According to HSE06 on r2SCAN+rVV10 geometries, HfO2 in the monoclinic P21/c phase (εxx = εyy = +3% referred to the polar phase's (011) plane, this phase's own lowest-energy orientation) (remark: not checked against measurements) has a highest occupied level relative to that of the polar Pca2_1 film, aligned at the anions of -0.05 eV and a conduction band minimum relative to that of the polar Pca21 film (aligned at the anions) of -0.40 eV.
At the HSE06 on r2SCAN+rVV10 geometries level, polar orthorhombic (Pca21) HfO2 with Ba on 3.12% of the cation sites and compensating vacancies on 1.56% of the O sites (clamped to the polar phase's (001) plane at -2% biaxial strain, in its own lowest orientation, one quasi-random Hf31BaO63 cell) (remark: not checked against measurements) shows a highest occupied level relative to that of the polar Pca2_1 film, aligned at the anions of -0.08 eV and a conduction band minimum relative to that of the polar Pca21 film (aligned at the anions) of -0.10 eV.
At the HSE06 on r2SCAN+rVV10 geometries level, Al-doped tetragonal (P42/nmc) HfO2 with Al on 6.25% of cation sites and compensating vacancies on 1.56% of O sites (in-plane lattice fixed to the polar phase's (001) plane at 0% biaxial strain, most stable orientation of this phase, one Hf30Al2O63 special quasirandom structure) (remark: not checked against measurements; the tetragonal cell is distorted, and is tetragonal only on average) shows a highest occupied level relative to that of the polar Pca2_1 film, aligned at the anions of -0.08 eV and a conduction band minimum relative to that of the polar Pca21 film (aligned at the anions) of 0.41 eV.
According to HSE06 on r2SCAN+rVV10 geometries, antipolar orthorhombic (Pbca) ZrO2 with Sr on 3.12% of the cation sites and compensating vacancies on 1.56% of the O sites (clamped to the polar phase's (001) plane at +1% biaxial strain, in its own lowest orientation, one quasi-random Zr31SrO63 cell) (remark: not checked against measurements) has a highest occupied level relative to that of the polar Pca2_1 film, aligned at the anions of -0.11 eV and a conduction band minimum relative to that of the polar Pca21 film (aligned at the anions) of 0.24 eV.
At the HSE06 on r2SCAN+rVV10 geometries level, monoclinic (P21/c) Hf0.5Zr0.5O2 with Al on 6.25% of the cation sites and compensating vacancies on 1.56% of the O sites (clamped to the polar phase's (111) plane at +1% biaxial strain, in its own lowest orientation, one quasi-random Hf15Zr15Al2O63 cell) (remark: not checked against measurements; the monoclinic phase is strongly distorted) shows a highest occupied level relative to that of the polar Pca2_1 film, aligned at the anions of -0.09 eV and a conduction band minimum relative to that of the polar Pca21 film (aligned at the anions) of 0.34 eV.
According to HSE06 on r2SCAN+rVV10 geometries, antipolar orthorhombic (Pbca) HfO2 with Sr on 3.12% of the cation sites and compensating vacancies on 1.56% of the O sites (clamped to the polar phase's (111) plane at +2% biaxial strain, in its own lowest orientation, one quasi-random Hf31SrO63 cell) (remark: not checked against measurements) has a highest occupied level relative to that of the polar Pca2_1 film, aligned at the anions of -0.05 eV and a conduction band minimum relative to that of the polar Pca21 film (aligned at the anions) of 0.49 eV.
At the HSE06 on r2SCAN+rVV10 geometries level, Pca2₁ Hf0.5Zr0.5O2 (in-plane lattice fixed to the polar phase's (111) plane at +1% biaxial strain, most stable orientation of this phase, one Hf16Zr16O64 special quasirandom structure) (remark: not checked against measurements) shows a highest occupied level relative to that of the polar Pca2_1 film, aligned at the anions of 0.00 eV and a conduction band minimum relative to that of the polar Pca21 film (aligned at the anions) of 0.00 eV.
According to HSE06 on r2SCAN+rVV10 geometries, tetragonal (P42/nmc) HfO2 with Ce on 6.25% of the cation sites (clamped to the polar phase's (001) plane at 0% biaxial strain, in its own lowest orientation, one quasi-random Hf30Ce2O64 cell) (remark: not checked against measurements) has a highest occupied level relative to that of the polar Pca2_1 film, aligned at the anions of -0.18 eV and a conduction band minimum relative to that of the polar Pca21 film (aligned at the anions) of 0.04 eV.
At the HSE06 on r2SCAN+rVV10 geometries level, tetragonal (P42/nmc) ZrO2 with Ba on 3.12% of the cation sites and compensating vacancies on 1.56% of the O sites (clamped to the polar phase's (001) plane at -2% biaxial strain, in its own lowest orientation, one quasi-random Zr31BaO63 cell) (remark: not checked against measurements) shows a highest occupied level relative to that of the polar Pca2_1 film, aligned at the anions of -0.05 eV and a conduction band minimum relative to that of the polar Pca21 film (aligned at the anions) of 0.11 eV.
According to HSE06 on r2SCAN+rVV10 geometries, antipolar orthorhombic Pbca Hf0.5Zr0.5O2 with an yttrium cation fraction of 6.25% and a compensating oxygen-vacancy concentration of 1.56% of O sites (in-plane lattice fixed to the polar phase's (001) plane at -2% biaxial strain, most stable orientation of this phase, one Hf15Zr15Y2O63 special quasirandom structure) (remark: not checked against measurements) has a highest occupied level relative to that of the polar Pca2_1 film, aligned at the anions of -0.15 eV and a conduction band minimum relative to that of the polar Pca21 film (aligned at the anions) of 0.01 eV.
At the HSE06 on r2SCAN+rVV10 geometries level, Ca-doped tetragonal (P42/nmc) HfO2 with Ca on 3.12% of cation sites and compensating vacancies on 1.56% of O sites (in-plane lattice fixed to the polar phase's (111) plane at -3% biaxial strain, most stable orientation of this phase, one Hf31CaO63 special quasirandom structure) (remark: not checked against measurements; the tetragonal cell is distorted, and is tetragonal only on average) shows a highest occupied level relative to that of the polar Pca2_1 film, aligned at the anions of -0.05 eV and a conduction band minimum relative to that of the polar Pca21 film (aligned at the anions) of 0.21 eV.
According to HSE06 on r2SCAN+rVV10 geometries, tetragonal (P42/nmc) Hf0.5Zr0.5O2 with Ca on 3.12% of the cation sites and compensating vacancies on 1.56% of the O sites (clamped to the polar phase's (111) plane at +2% biaxial strain, in its own lowest orientation, one quasi-random Zr16Hf15CaO63 cell) (remark: not checked against measurements; the tetragonal cell is distorted, and is tetragonal only on average) has a highest occupied level relative to that of the polar Pca2_1 film, aligned at the anions of -0.06 eV and a conduction band minimum relative to that of the polar Pca21 film (aligned at the anions) of 0.43 eV.
According to HSE06 on r2SCAN+rVV10 geometries, Gd-substituted polar orthorhombic Hf0.5Zr0.5O2 with Gd on 6.25% of cation sites and 1.56% of the O sites vacant to compensate it (in-plane lattice fixed to the polar phase's (111) plane at 0% biaxial strain, most stable orientation of this phase, one Hf15Zr15Gd2O63 special quasirandom structure) (remark: not checked against measurements; 4f levels left out) has a highest occupied level relative to that of the polar Pca2_1 film, aligned at the anions of 0.00 eV and a conduction band minimum relative to that of the polar Pca21 film (aligned at the anions) of 0.00 eV.
At the HSE06 on r2SCAN+rVV10 geometries level, Mg-doped tetragonal (P42/nmc) Hf0.5Zr0.5O2 with Mg on 3.12% of cation sites and compensating vacancies on 1.56% of O sites (in-plane lattice fixed to the polar phase's (111) plane at +3% biaxial strain, most stable orientation of this phase, one Zr16Hf15MgO63 special quasirandom structure) (remark: not checked against measurements; the tetragonal cell is distorted, and is tetragonal only on average) shows a highest occupied level relative to that of the polar Pca2_1 film, aligned at the anions of -0.07 eV and a conduction band minimum relative to that of the polar Pca21 film (aligned at the anions) of 0.27 eV.
According to HSE06 on r2SCAN+rVV10 geometries, the P21/c monoclinic phase of Hf0.5Zr0.5O2 with Ce dopants occupying 6.25% of cation sites (in-plane lattice fixed to the polar phase's (001) plane at 0% biaxial strain, most stable orientation of this phase, one Hf15Zr15Ce2O64 special quasirandom structure) (remark: not checked against measurements) has a highest occupied level relative to that of the polar Pca2_1 film, aligned at the anions of -0.07 eV and a conduction band minimum relative to that of the polar Pca21 film (aligned at the anions) of 0.10 eV.